Task: estimate the r2SCAN ΔSCF on r2SCAN+rVV10 geometries result for a surface O atom (bonded to 2 H and 2 Hf; donating an H bond to O; 0.5 Å below the adsorbate-free surface's top heavy atom) beside reacted SOCl2 (split into ClOS (on Hf and O) and Cl (on Hf)) on hydroxylated monoclinic HfO₂(-111) surface (2.3 terminal OH/nm², 2.3 bridging OH/nm²) (coverage 0.76 × 10¹⁴ cm⁻²) (remark: its lab check passed, but had no case like this; other products may be lower).
Answer: oxygen 1s ionisation energy referred to the adsorbate-free surface's vacuum level after calibration against a single measured line 539.56 eV, O 1s BE shift from the substrate signal 4.35 eV, initial-state contribution to the O 1s core-level shift relative to the substrate peak 2.75 eV and final-state contribution to the O 1s core-level shift relative to the substrate peak 1.60 eV

Q: What does RPBE//r2SCAN+rVV10 give for the reaction 1/2 Br2(g) → Br(surface) on initially bare Mo(110), after adsorbing 1.2 Br per nm² (0.84 nm² cell) (remark: r2SCAN+rVV10 missed its lab check)?
A: The mean energy change of the reaction on going from zero to this coverage is -2.33 eV.

Task: estimate the B3LYP-D4/C-PCM with 12 explicit outer waters result for the aqueous [Cu(C₄H₂O₄)(H₂O)₃] complex (square pyramidal, doublet, ligand bound by 2 carboxyl O; ligand, in any protonation state: maleate).
Answer: Cu–O(ligand carboxyl) bond distance (mean) 1.957 Å, average Cu–Ow bond distance 2.094 Å, count of donated hydrogen bonds to outer-sphere water 5 and H-bond count with outer waters (solute as acceptor) 6

Task: estimate the ωB97M-V/SMD//B3LYP-D4 with 12 explicit outer waters and a learned potential's vibrations result for the aqueous conversion of [Ce(HPO4)(H2O)8]⁺ (tricapped trigonal prismatic, doublet, ligand bound by 1 phosphoryl O, protonated at phosphoryl O) to [Ce(HPO4)(H2O)7]⁺ (dodecahedral, doublet, ligand bound by 1 phosphoryl O, protonated at phosphoryl O) (balanced by liquid water; ligand, in any protonation state: phosphate) (remark: not checked against measurements; unsure by about 10 kJ/mol).
Answer: standard ΔG at 25 °C 12.0 kJ mol⁻¹

Q: What does r2SCAN-D4//ωB97X-D3(BJ) give for the gas-phase dissociative ionization e⁻ + TeHEt → TeH + C2H5⁺ + 2 e⁻ (remark: not checked against measurements)?
A: The reaction threshold energy from thermochemistry at 0 K is 10.22 eV.

Task: estimate the r2SCAN meta-GGA result for wz-GaN with a cation-site B concentration of 6.25% (fully relaxed, single Ga₄₅B₃N₄₈ SQS, single domain) (remark: the same calculation in r2SCAN+rVV10 missed its lab check).
Answer: piezoelectric modulus d33 2.0 pm/V, piezoelectric modulus d31 -1.1 pm/V, piezoelectric modulus d15 -2.3 pm/V and clamped-film piezoelectric coefficient d33,f along c 1.51 pm/V

Q: What does r2SCAN+rVV10 give for the band of the antisymmetric deformation of CH3 bonded to N (the higher in wavenumber of 2 such; 2 modes per cell) at the reacting site after the step O-H* + O-Hf(NEtMe)3* → (O)2Hf(NEtMe)2* + HNEtMe (earlier: Hf(NEtMe)4 binds at O-H and loses NEtMe as HNEtMe) on a-SiO₂ with 4.1 surface OH sites per nm² (A_cell = 1.5 nm²) (remark: such values missed their lab check in r2SCAN+rVV10; one small patch, and a learned potential made the glass; the product may have lower forms)?
A: The harmonic frequency ω of the band's lowest-frequency mode is 1499 1/cm and the position of the band's highest-lying mode in the harmonic approximation is 1505 1/cm.

Task: estimate the ωB97M-V//ωB97X-D3(BJ) result for gaseous RhCp(N2) (name: (cyclopentadienyl)(dinitrogen)rhodium) (remark: a ground state's spin is unsure).
Answer: Rh 4d character of the orbital vacated on vertical ionization 42 %, C 2p character of the orbital vacated on vertical ionization 38 %, Rh 5s character of the orbital vacated on vertical ionization 13 % and rms radius of the hole orbital for vertical ionization 1.9 Å

Q: What does LAK on r2SCAN geometries give for P-doped Si₃Ge (P-4m2, 0.694% of Si sites substituted, 2.5×10²⁰ cm⁻³) (ordered alloy, periodic array of neutral dopants, site beside 4 Si, at the undoped r2SCAN lattice, site symmetry -42m, no spin-orbit coupling) (remark: not checked against measurements; another form is close in energy, and other methods may prefer it)?
A: The zone-folding-corrected Fermi velocity ratio vF(doped)/vF(undoped band) is 1, the Bloch character of the unfolded band at the Fermi energy is 99 %, the relative P weight in the band's Fermi-surface states is 0.7 % and the fraction of the band on the replaced host atom prior to doping, at the Fermi surface is 0.3 %.

Q: What does r2SCAN+rVV10 give for a free-standing (101) film of 6 cation layers cut from tetragonal (P42/nmc) ZrO2 (indexed on a 3.6 × 3.6 × 5.2 Å cell, bare, doped with 2 Al for Zr and 1 O vacancy per 45 Å² cell, dopants in the outermost cation layer) (remark: this method missed its lab check; the doped film is only metastable with the dopants in the middle)?
A: The dopant segregation energy referenced to the central layers of the film (negative values favour segregation) is -0.670 eV per Al.

Task: estimate the rev-vdW-DF2 result for SiCl adsorbed on the (10-12) facet of NbSi₂ with Si as the terminating layer.
Answer: minimum Si(ads)-Si(surf) bond distance 2.40 Å, nearest-neighbour Si_ads–Nb_surf distance 2.66 Å and Si–Cl bond distance in the adsorbate 2.08 Å

Q: What does rev-vdW-DF2 give for the reaction CHNH* → CNH* + H* on Ru(10-11) (remark: not checked against measurements)?
A: The ΔEr (each adsorbed species calculated separately) is -0.08 eV.

Q: What does RPBE//r2SCAN+rVV10 give for the reaction TaCl5 → TaCl4* + Cl* (dissociative adsorption) on adsorbate-free Ir(111) (lateral cell area of 1.02 nm²) (remark: r2SCAN+rVV10 missed its lab check on barriers)?
A: The Ea (relative to the adsorbed state) is 0.21 eV, the transition state energy with respect to the isolated reactants is 0.19 eV and the Ea,rev is 0.30 eV.

Task: estimate the TASK on r2SCAN+rVV10 geometries result for a metal-ferroelectric-metal stack of (111)-oriented Pca2_1 Hf₀.₅Zr₀.₅O₂ and Pd(111) electrodes at zero bias (film thickness 6 cation planes, chemically ordered alloy, face-centered cubic palladium strained in-plane to match the film, atomically sharp interfaces, single-domain state, P measured from cubic fluorite) (remark: the same calculation in r2SCAN+rVV10 missed its lab check; includes any change in the interface's bonding).
Answer: ΔΦB for electrons (P away from electrode − P toward electrode) 0.18 eV

Q: What does r2SCAN meta-GGA give for polar o-Hf₀.₅Zr₀.₅O₂ with 6.25% of the cations replaced by Al and 1.56% of the O sites left vacant as compensation ((001) film, εxx = εyy = -1%, single SQS cell (Hf₁₅Zr₁₅Al₂O₆₃), lowest unconstrained switching pathway found, 32 f.u. switched) (remark: not checked against measurements)?
A: The barrier height for polarization switching is 28.9 meV per formula unit.

Task: estimate the optB88-vdW//rev-vdW-DF2 result for N adlayer on the mixed Ni/Si-terminated NiSi(111) surface (lateral cell area: 1.16 nm²) (remark: not checked against measurements; the surface itself rearranges; lies above a mixture of thinner and denser layers in rev-vdW-DF2).
Answer: integral formation energy per adsorbate at 8.6 nm⁻², referred to gaseous N₂ -0.68 eV and integral formation energy per adsorbate at 12.1 nm⁻², referred to gaseous N₂ -0.59 eV

Q: What does r2SCAN meta-GGA give for Zr₅Sb₃P (space group P6₃/mcm, no. 193)?
A: The lattice parameter a is 8.518 Å and the c lattice constant is 6.021 Å.

Q: What does PBEsol on rescaled r2SCAN geometries give for interstitial H paired with Cl substituting for Cu in copper (Cu) (space group Fm-3m, no. 225) (supercell size: 108 sites) (remark: not checked against measurements; only an order of magnitude, with no vibrational entropy)?
A: The common logarithm of the equilibrium pair formation constant at 100 °C (pairs over the product of unbound solutes, each normalised per host atom, at infinite dilution) is 1.7 and the common logarithm of the equilibrium pair formation constant at 400 °C (pairs over the product of unbound solutes, each normalised per host atom, at infinite dilution) is 1.4.

Task: estimate the LAK result for substitutional Al_Hf in a Mo(110)/m-HfO₂(010)/Mo(110) stack with 5.6 excess O atoms per nm² (within the monoclinic HfO₂ layer, d = 3.3 Å from the electrode's outermost plane, interface 1, 7 O neighbours, 9.4×10¹³ cm^-2) (remark: one site in one model; includes another atom's leaving its site).
Answer: number of electrons transferred from the defect to the electrode (Bader) -0.53 and Bader charge of the Al atom 2.59 e

Q: What does r2SCAN-D4//PBE0-D3(BJ) give for the gas-phase reaction Hf(MeCp)2Me(OMe) + HF → Hf(MeCp)2F(OMe) + CH4 (remark: not checked against measurements; the barrier from the reactants' complex may be much higher)?
A: The single-step enthalpy of the transition state relative to separated reactants at 298 K is -7.6 kJ mol⁻¹.

Task: estimate the ωB97M-V//ωB97X-D3(BJ) result for the gas-phase ion-pair formation e⁻ + W(tBu)F5 → WF5⁻ + tBu⁺ + e⁻ (remark: not checked against measurements).
Answer: reaction threshold energy from thermochemistry at 0 K 5.93 eV

Q: What does r2SCAN meta-GGA give for substitutional P in hcp titanium (remark: the same calculation in PBEsol missed its lab check)?
A: The trace of the relaxation volume tensor is -9.9 Å3, the strain derivative of the formation energy under tensile biaxial strain in the (001) plane is 85 meV/% and the ∂E_form/∂ε for [100] uniaxial loading with free lateral relaxation, tensile strain positive is 27 meV/%.

Task: estimate the r2SCAN on r2SCAN+rVV10 geometries result for reacted HCl (split into Cl (with no bond to the surface) and H (on N)) on β-Si₃N₄(10-10) slab terminated by 4.5 NH₂ and 4.5 NH per square nanometer of surface (coverage 0.76 × 10¹⁴ cm⁻²) (remark: other products may be lower).
Answer: adsorbate-induced vacuum level shift relative to the adsorbate-free surface 0.40 eV

Task: estimate the B2GP-PLYP-D3(BJ)//ωB97X-D3(BJ) result for the gas-phase dissociation SiF2(NHtBu) → SiF(NHtBu) + F (remark: not checked against measurements).
Answer: bond dissociation energy at 0 K 4.54 eV

Q: What does DFT-LDA give for SrZrO₃ crystallized in a perovskite lattice (epitaxial (110) film at 0% misfit strain, P-1 symmetry, apc ≤ bpc, single-domain state at 0 K, strain held fixed) (remark: not checked against measurements)?
A: The static relative permittivity εr (lowest principal value) is 30.2, the middle eigenvalue of the static dielectric tensor is 32.3 and the ε_static (largest eigenvalue) is 35.6.

Q: What does RPA on r2SCAN's orbitals give for interstitial Cu in amorphous ZrSiO₄ (defect charge +1, ensemble average over cells) (remark: not checked against measurements; a learned potential made the glass; from 1 of 2 cells)?
A: The change from r2SCAN in the barrier to migrate 10 Å from the lowest site is -0.10 eV.

Task: estimate the r2SCAN+rVV10 result for P21/c HfO₂ with 12.5% of the cations replaced by Pr, charge-balanced by O vacancies at 3.12% site concentration (cell and ions relaxed to zero stress, single Hf₂₈Pr₄O₆₂ SQS cell) (remark: not checked against measurements).
Answer: minimum pseudocubic lattice parameter 5.165 Å, pseudocubic lattice parameter bpc, with apc ≤ bpc ≤ cpc 5.227 Å and longest cell edge in the pseudocubic setting 5.316 Å

Q: What does ωB97M-V//ωB97X-D3(BJ) give for gaseous Zr(SH)2 (name: bis(sulfanyl)zirconium) (remark: a ground state's spin is unsure)?
A: The GS spin multiplicity is 3.

Task: estimate the r2SCAN meta-GGA result for cleavage along the (01-12) plane of aluminum nitride (AlN) (space group P6₃mc, no. 186) (wurtzite structure, a corrugated cut whose sides interlock by 0.61 Å, with N outermost on both sides) (remark: may depend on the slab's thickness; this cut was chosen for its relaxed work, and a flat one may break fewer bonds).
Answer: unrelaxed W_sep at large separation 9.090 J/m2

Q: What does RPBE on r2SCAN+rVV10 geometries give for a shorted FeCAP made of (001)-oriented Pca21 Hf₀.₅Zr₀.₅O₂ and Mo(110) electrodes (8 cation planes thick, ordered alloy, bcc Mo strained to fit the film, abrupt single-domain model, polarization counted from cubic fluorite, with 1/2 O removed and 1/2 F added for each outermost cation at its top interface, polarized toward the top interface) (remark: not checked against measurements)?
A: The out-of-plane E-field in the film (negative if depolarizing) is -0.8 MV/cm.

Task: estimate the DFT (PBEsol) result for Cu_5 on unpassivated Si(100) p(2×2) (buckled-dimer reconstruction) (without surface reaction) (remark: the same calculation in r2SCAN+rVV10 missed its lab check; an atom lies within the surface; rests on an intact structure that is metastable against reacting with the surface).
Answer: energy of the heaped or upright form less the flat-lying form 0.18 eV

Task: estimate the ωB97M-V//ωB97X-D3(BJ) result for gaseous Sn(tBu)(NMe2) (name: (tert-butyl)(dimethylamido)tin) (remark: not checked against measurements).
Answer: vertical ionisation energy (VIE) 7.45 eV, adiabatic ionization energy 7.00 eV, electron affinity at the fixed neutral geometry 0.36 eV, EA_adiab 0.65 eV and VDE of the anion 1.15 eV